Computed values

AgBiO2 (C2/c)
functional: r2SCAN
density: 7.58 g/cm³
energy above competing phases: 66 meV/atom
cohesive energy: 3.51 eV/atom

Rb2LiCoF6 (P-1)
functional: r2SCAN+U
density: 4.14 g/cm³
energy above competing phases: -16 meV/atom